According to isotropic Eliashberg theory in PBEsol, TiN (titanium nitride) has a superconducting temperature by isotropic Eliashberg theory of 8.6 K. Experiment gives it a superconducting temperature of 5.6 K (rock-salt (B1)).